We ran r2SCAN+rVV10 on the ligand transfer Cl* + Htfac → tfac* + HCl (tfac = trifluoroacetylacetonate), which hands tfac to a top Hf atom (originally bonded to 4 O and 3 Cl) on chlorinated monoclinic HfO2(-111), with 9.2 Cl per nm² (1.31 nm² cell) (remark: includes the strain of a crowded layer) and found that its O-Hf separation at the saddle point (bond formed in the reaction) is 2.11 Å, its H-Cl separation at the saddle point (bond formed in the reaction) is 1.40 Å, its interatomic H-O distance in the activated complex (bond cleaved by the reaction) is 1.39 Å and its lower bound on the magnitude of the transition-state imaginary frequency is 35 cm^-1.